Q: What does PBEsol ΔSCF on r2SCAN+rVV10 geometries give for a Si atom (in Cl3Si; bonded to 3 Cl, and to Si of the surface) of reacted SiCl4 (split into Cl3Si (on Si) and Cl (on Si)) on bare Si(111), with adatoms and rest atoms (2×2) (coverage 0.65 per nm²) (remark: its lab check passed, but had no case like this; the real surface's full reconstruction is left out; other products may be lower)?
A: The Si 2p3/2 BE (vs. E_vac of the adsorbate-free surface, one-point calibration to experiment) is 107.11 eV and the Si 2p3/2 chemical shift referenced to the substrate's own Si 2p3/2 line is 2.89 eV.

Q: What does HSE06 ΔSCF on r2SCAN+rVV10 geometries give for a Si atom (bonded to 4 Br, and to 2 O of the surface) of intact adsorbed SiBr4 on amorphous HfO2 with a surface OH density of 6.7 nm⁻² (coverage 0.84 per nm²) (remark: its lab check passed, but had no case like this; one small patch, and a learned potential made the glass; at best metastable, as a reacted form is lower)?
A: The Si 2p3/2 BE (vs. E_vac of the adsorbate-free surface, one-point calibration to experiment) is 107.59 eV.

Q: What does RPBE ΔSCF on r2SCAN+rVV10 geometries give for a surface Si atom (bonded to 4 Ni and Si, and to Ti of the adsorbate; 0.2 Å above the adsorbate-free surface's top heavy atom) beside intact adsorbed Ti(OiPr)4 on bare Pnma-NiSi(010) (shortest cell edge along b) (coverage 0.44 per nm²) (remark: its lab check passed, but had no case like this; the thin slab distorts; the surface is metastable, as it has a lower form; partly dissociated, with a bond stretched by over 18%)?
A: The BE(Si 2p3/2) relative to the Fermi edge with single-line experimental calibration is 98.84 eV and the Si 2p3/2 chemical shift referenced to the substrate's own Si 2p3/2 line is -0.84 eV.

Task: estimate the RPBE ΔSCF on r2SCAN+rVV10 geometries result for a surface Si atom (bonded to 2 Si and 4 Ti, and to Si of the adsorbate; 0.1 Å below the adsorbate-free surface's top heavy atom; one of 2 alike) beside reacted SiBr4 (split into Br2Si (on Si and Ti) and 2 × Br (on Ti)) on bare C54-TiSi2(001) (coverage 0.64 per nm²) (remark: its lab check passed, but had no case like this; the thin slab distorts; the surface is metastable, as it has a lower form; other products may be lower).
Answer: BE(Si 2p3/2) relative to the Fermi edge with single-line experimental calibration 99.18 eV and Si 2p3/2 chemical shift referenced to the substrate's own Si 2p3/2 line 0.10 eV

Q: What does HSE06 ΔSCF on r2SCAN+rVV10 geometries give for a surface Si atom (bonded to 4 N, and to N of the adsorbate; 1.5 Å below the adsorbate-free surface's top heavy atom) beside intact adsorbed HNMe2 on amorphous Si3N4 (F: 4.3 nm⁻², NH: 4.3 nm⁻²) (coverage 0.86 per nm²) (remark: its lab check passed, but had no case like this; one small patch, and a learned potential made the glass; the surface is metastable, as it has a lower form)?
A: The Si 2p3/2 BE (vs. E_vac of the adsorbate-free surface, one-point calibration to experiment) is 107.14 eV and the Si 2p3/2 chemical shift referenced to the substrate's own Si 2p3/2 line is 0.05 eV.